DFT-r2SCAN run on Ag8InGa2 (space group C2/m) finished: heat of formation = 0.0 eV per atom
r²SCAN+U run on ZnV3O8 (space group P21/m) finished: main component Vzz of the EFG tensor at Zn = -8.48 ×10²¹ V/m², η of the EFG at Zn = 0.56, magnitude of the Zn quadrupole coupling constant = 25.0 MHz, position of the highest-frequency peak in the zinc NQR spectrum = 7.12 MHz
DFT-r2SCAN run on Rh2Pt3 (space group I4/mmm) finished: mean imaginary part of the interband dielectric function from 800 to 2500 nm = 90
DFT-r2SCAN run on CeRhSb (space group Pnma) finished: mean net atomic charge of Ce from Bader analysis = 1.47 e, mean net atomic charge of Rh from Bader analysis = -0.99 e, mean net atomic charge of Sb from Bader analysis = -0.47 e
r²SCAN+rVV10 run on CsHIBr (space group Pm) finished: minimum hydrogen–bromine bond distance d_min = 1.62 angstrom, minimum hydrogen–iodine bond distance d_min = 2.02 angstrom, minimum cesium–bromine bond distance d_min = 3.72 angstrom
DFT-r2SCAN run on Hf4SiC2S (space group P-6m2) finished: interband part of Im ε(ω) at a photon energy of 0.5 eV = 43, interband part of Im ε(ω) at a photon energy of 0.75 eV = 26, interband part of Im ε(ω) at a photon energy of 1 eV = 26, interband part of Im ε(ω) at a photon energy of 1.25 eV = 26, interband part of Im ε(ω) at a photon energy of 1.5 eV = 26, interband part of Im ε(ω) at a photon energy of 2 eV = 19
DFT-r2SCAN run on MnNiPdGa (space group F-43m) finished: ε1 at 633 nm = -2.0, Im(ε) at 633 nm = 11
DFT-r2SCAN run on C36 TaCo2 (space group P63/mmc) finished: plasma energy = 2.20 eV, RMS Fermi velocity = 1.32 ×10⁵ m/s, resistivity–mean free path product (ρλ) = 15.1 ×10⁻¹⁶ Ω m², lowest plasma frequency ωp = 1.99 eV, largest principal value of ωp = 2.30 eV, ρ0λ along the best axis = 14.5 ×10⁻¹⁶ Ω m²